DFT results

## BaRhCu2 (space group R3m)
DFT-PBEsol results
E_f: -0.06 eV per atom

## rhombohedral Au₄Mo (space group R3̄m)
DFT-PBEsol results
remark: without LO-TO splitting
highest Γ-point phonon frequency: 201 cm⁻¹

## SrRuO3 (space group I4/mcm), +2% uniaxial strain along [001]
mBEEF results
net spin moment: 0.40 μB/atom
experiment: unstrained SrRuO3 (orthorhombic): saturation moment per atom = 0.28 μB (low temperature)

## tetragonal ordered Mg₀.₂Zn₀.₈S (space group I4̄m2)
DFT-PBEsol results
average electron effective mass: 0.18 mₑ

## monoclinic Nb₂Sc₅O₁₂ (space group C2/m), -1.5% biaxial strain parallel to (100)
DFT-r2SCAN results
mean atomic volume: 11.4 Å³/atom

## tetragonal VTa₂C₂Si (space group I4mm)
MACE-MPA-0 (machine-learned potential) results
GH: 85.97 GPa
polycrystalline Young's modulus (Hill): 227.6 GPa
elastic stiffness constant C11: 372.4 GPa
elastic stiffness constant C12: 180.4 GPa
elastic stiffness constant C13: 133.2 GPa
elastic stiffness constant C33: 313.9 GPa

## hexagonal Zn₅Sr (space group P6/mmm)
vdW-DF2 results
N(E) within ~0.4 eV of EF: 0.454 states/eV per atom

## orthorhombic CuAg₃ (space group Pmm2)
DFT-r2SCAN results
intrinsic resistivity at 300 K: 3.1 uOhm cm